Simulation summary

Q: What does a learned potential, on a structure that the potential relaxed and DFT didn't give for Na2PdAu (I4/mmm)?
A: The volume of the MLFF-optimized structure without DFT optimization is 17.93 Å³/atom, the MLFF formation energy E_form of the MLFF-optimised structure without DFT re-optimisation is -0.118 eV atom⁻¹ and the ΔE_MLIP vs. competing phases (MLIP-relaxed, not DFT-relaxed) is 64 meV atom⁻¹.

Q: What does a learned potential, on a structure that the potential relaxed and DFT didn't give for ScBe₂H (scandium beryllium hydride) (P4/nmm, #129)?
A: The volume of the MLFF-optimized structure without DFT optimization is 10.26 Å³/atom, the MLFF formation energy E_form of the MLFF-optimised structure without DFT re-optimisation is -0.248 eV atom⁻¹ and the ΔE_MLIP vs. competing phases (MLIP-relaxed, not DFT-relaxed) is 134 meV atom⁻¹.